Simulation summary

- fragmentation of gaseous SiH(OH)3 into SiH(OH)2 and OH⁻ upon electron capture: CCSD(T)//ωB97X-D3(BJ) (remark: not checked against measurements) thermochemical threshold energy at 0 K 4.06 eV
- the gas-phase ion-pair formation e⁻ + ZrCl4(C2H4) → ZrCl3(C2H4)⁺ + Cl⁻ + e⁻: r2SCAN-D4//ωB97X-D3(BJ) (remark: not checked against measurements) thermochemical threshold energy at 0 K 7.62 eV
- reaction FeCl(CO)4(g) + e⁻ → FeCl(CO)3⁺(g) + CO(g) + 2e⁻: ωB97M-V//ωB97X-D3(BJ) (remark: not checked against measurements; far from the other functionals) thermochemical threshold energy at 0 K 8.26 eV
- electron-impact ion-pair formation of Hf⁺ and F⁻ from gas-phase HfF: B2GP-PLYP-D3(BJ)//ωB97X-D3(BJ) (remark: not checked against measurements; includes a large, rough spin-orbit shift; an atom's spin-orbit lowering may be too small) thermochemical threshold energy at 0 K 10.01 eV
- the gas-phase dissociative ionization e⁻ + WF → W + F⁺ + 2 e⁻: r2SCAN-D4//ωB97X-D3(BJ) (remark: not checked against measurements; a ground state's spin is unsure) thermochemical threshold energy at 0 K 22.95 eV
- gas-phase dissociative ionization e⁻ + C2H3F → CH2=CF + H⁺ + 2 e⁻, parent molecule: fluoroethylene: CCSD(T)//ωB97X-D3(BJ) thermochemical threshold energy at 0 K 18.39 eV
- EI fragmentation of gaseous Pt(OH) to Pt⁺ (Pt(OH) + e⁻ → Pt⁺ + OH + 2e⁻): B2GP-PLYP-D3(BJ)//ωB97X-D3(BJ) (remark: not checked against measurements) thermochemical threshold energy at 0 K 11.91 eV
- gas-phase dissociative electron attachment e⁻ + Ta(NtBu)(NEtMe)3 → Ta(NEtMe)3 + NtBu⁻: r2SCAN-D4//ωB97X-D3(BJ) (remark: not checked against measurements) thermochemical threshold energy at 0 K 5.87 eV
- electron ionization of gaseous Pt(CO)3 with neutral loss of Pt(CO)2 to leave CO⁺ and 2 free electrons: PBE0-D3(BJ)//ωB97X-D3(BJ) (remark: not checked against measurements) thermochemical threshold energy at 0 K 15.08 eV
- gas-phase ion-pair formation e⁻ + ZnEt(OiPr) → Zn(OiPr)⁻ + C2H5⁺ + e⁻: ωB97M-V//ωB97X-D3(BJ) (remark: not checked against measurements) thermochemical threshold energy at 0 K 9.23 eV
- gas-phase electron-impact dissociative ionization e + ZnF(OH) → Zn(OH)⁺ + F + 2e: B2GP-PLYP-D3(BJ)//ωB97X-D3(BJ) (remark: not checked against measurements) thermochemical threshold energy at 0 K 13.88 eV
- gas-phase dissociative electron attachment e⁻ + NHtBu → tBu⁻ + NH, parent molecule: tert-butylaminyl radical: PBE0-D3(BJ)//ωB97X-D3(BJ) (remark: not checked against measurements) thermochemical threshold energy at 0 K 3.44 eV